Calculated properties

compound, space group, functional, result
ZnMnHf2, #123, r2SCAN, states at Fermi level with spin-orbit coupling 0.50 per eV per atom; cohesive energy with spin-orbit coupling 4.35 eV/atom
PtMgScLi, #216, r2SCAN, states at Fermi level with spin-orbit coupling 0.92 per eV per atom; cohesive energy with spin-orbit coupling 3.83 eV/atom
V3CaSb4, #69, r2SCAN, states at Fermi level with spin-orbit coupling 0.43 per eV per atom
Zn6IrRh, #25, r2SCAN, states at Fermi level with spin-orbit coupling 0.36 per eV per atom; cohesive energy with spin-orbit coupling 2.87 eV/atom
Sn4Pd15Ta, #123, r2SCAN, states at Fermi level with spin-orbit coupling 0.14 per eV per atom
Ba6SbTe2I3, #12, r²SCAN+rVV10, states at Fermi level with spin-orbit coupling 0.38 per eV per atom
Al3Hf2Si2, #12, r2SCAN, states at Fermi level with spin-orbit coupling 0.40 per eV per atom; cohesive energy with spin-orbit coupling 5.01 eV/atom
AuAg8Mg2, #12, r2SCAN, states at Fermi level with spin-orbit coupling 0.26 per eV per atom
NiPtSb, P21/m, r2SCAN, states at Fermi level with spin-orbit coupling 0.34 per eV per atom
Sc4SiSb, #11, r2SCAN, states at Fermi level with spin-orbit coupling 0.68 per eV per atom
ScYLaTe3, #11, r²SCAN+rVV10, states at Fermi level with spin-orbit coupling 0.42 per eV per atom
RuHf2Si2, #71, r2SCAN, states at Fermi level with spin-orbit coupling 0.45 per eV per atom; cohesive energy with spin-orbit coupling 6.39 eV/atom
SmIrIn2, Cmcm, r2SCAN, states at Fermi level with spin-orbit coupling 0.57 per eV per atom
Co3Hf2Si, #194, r2SCAN, states at Fermi level with spin-orbit coupling 0.72 per eV per atom; cohesive energy with spin-orbit coupling 5.63 eV/atom
Al3PtMg3Ge2, #189, r2SCAN, states at Fermi level with spin-orbit coupling 0.18 per eV per atom
Bi2RuSc6, #189, r2SCAN, states at Fermi level with spin-orbit coupling 0.70 per eV per atom
Pt15CoMn4, #123, r2SCAN, states at Fermi level with spin-orbit coupling 0.79 per eV per atom; cohesive energy with spin-orbit coupling 5.15 eV/atom
IrMo2Ta3, #123, r2SCAN, states at Fermi level with spin-orbit coupling 0.63 per eV per atom
Bi3OTe3, #176, r²SCAN+rVV10, states at Fermi level with spin-orbit coupling 0.25 per eV per atom
Sn2MgCaBa, #119, r2SCAN, states at Fermi level with spin-orbit coupling 0.21 per eV per atom
PtTa2Se4S2, #12, r²SCAN+rVV10, states at Fermi level with spin-orbit coupling 0.15 per eV per atom
Fe4TaZr3, #123, r2SCAN, states at Fermi level with spin-orbit coupling 0.48 per eV per atom; cohesive energy with spin-orbit coupling 5.37 eV/atom
Pb6As2PI3, C2/m, r²SCAN+rVV10, states at Fermi level with spin-orbit coupling 0.06 per eV per atom
GaIn4Pt, #141, r2SCAN, states at Fermi level with spin-orbit coupling 0.33 per eV per atom
W3V4Ta, #47, r2SCAN, states at Fermi level with spin-orbit coupling 1.03 per eV per atom; cohesive energy with spin-orbit coupling 6.15 eV/atom
Pt4NiY2Ge3, #115, r2SCAN, states at Fermi level with spin-orbit coupling 0.65 per eV per atom
Sn4Au4Ba3, #71, r2SCAN, states at Fermi level with spin-orbit coupling 0.58 per eV per atom
Sn3Al2Ba3, #63, r2SCAN, states at Fermi level with spin-orbit coupling 0.26 per eV per atom
PdTa2Se2S4, #12, r²SCAN+rVV10, states at Fermi level with spin-orbit coupling 0.05 per eV per atom
AlHfCo2, #225, r2SCAN, states at Fermi level with spin-orbit coupling 0.23 per eV per atom; cohesive energy with spin-orbit coupling 5.28 eV/atom
SnAu6AgBa2, #12, r2SCAN, states at Fermi level with spin-orbit coupling 0.34 per eV per atom
BiIn2Mg3, #123, r2SCAN, states at Fermi level with spin-orbit coupling 0.40 per eV per atom